First-principles data

r2SCAN on HSE06 geometries run on 4H-silicon carbide, Ni-on-Si substitution (Ni(Si)), 4H polytype, charge -2, spin 1, on the hexagonal site of Si, about C3v symmetry, nucleus: Si with 4 C at 1.83 to 1.91 Å, 3.06 Å from the atom with the most spin, mean of 6 alike (remark: the isotropic part lacks core polarization) finished: isotropic part of the ²⁹Si hyperfine tensor = -0.23 MHz, axial component b of the ²⁹Si hyperfine tensor (A∥ = a + 2b) = 0.33 MHz
r2SCAN on HSE06 geometries run on β-silicon nitride, Mg-on-Si substitution (Mg(Si)), charge 0, spin 1, about Cs symmetry, nucleus: Si with 4 N at 1.72 to 1.73 Å, 4.12 Å from the atom with the most spin, mean of 3 alike (remark: the isotropic part lacks core polarization) finished: isotropic part of the ²⁹Si hyperfine tensor = 11.9 MHz, axial component b of the ²⁹Si hyperfine tensor (A∥ = a + 2b) = 0.14 MHz
PBEsol on HSE06 geometries run on diamond cubic silicon, O in an interstitial position neighboring Au at a substitutional site (Oᵢ–Au(Si)), charge 0, spin 1/2, about Cs symmetry, nucleus: Si with 3 Si at 2.33 to 2.40 Å and 1 Au at 2.37 Å, 4.11 Å from the atom with the most spin (remark: the isotropic part lacks core polarization) finished: isotropic part of the ²⁹Si hyperfine tensor = 7.75 MHz, axial component b of the ²⁹Si hyperfine tensor (A∥ = a + 2b) = 0.60 MHz
PBEsol on HSE06 geometries run on α-quartz SiO2 (P3221), Tc on Si's site, charge +2, spin 1/2, about C2 symmetry, nucleus: Si with 4 O at 1.58 to 1.73 Å, 3.26 Å from the atom with the most spin, mean of 2 alike (remark: the isotropic part lacks core polarization) finished: isotropic part of the ²⁹Si hyperfine tensor = -12.4 MHz, axial component b of the ²⁹Si hyperfine tensor (A∥ = a + 2b) = -1.56 MHz